{"compound": "Eu2CoRu3Si4", "space_group": "C222, No. 21", "method": "r2SCAN", "density of states within about 0.4 eV of the Fermi level [states/eV per atom]": 1.229, "spin polarisation near the Fermi level [%]": 64.26, "shear modulus (Hill average) [GPa]": 77.86, "Young's modulus (Hill average) [GPa]": 189.8, "highest zone-centre vibration of the computed cell [cm⁻¹]": 413.7, "largest spin moment on one atom [μB]": 6.745}
{"compound": "Mg2AlNb6C3", "space_group": "Cm, No. 8", "method": "LDA", "remark": "doubtful: it includes the strain energy of another functional's geometry", "energy of mixing from MgNb2C and AlNb2C in the R3m structure [meV/atom]": -1.084}
{"compound": "TaFe(110) surface", "space_group": "Pm-3m, No. 221", "system": "8.6 Å thick film", "method": "r2SCAN", "remark": "doubtful", "orbital moment of the most magnetic element [μB]": 0.031}
{"compound": "Mg3Hf2TaN6(100) surface", "space_group": "C2/m, No. 12", "system": "6.6 Å thick film", "method": "r2SCAN", "work function [eV]": 2.05}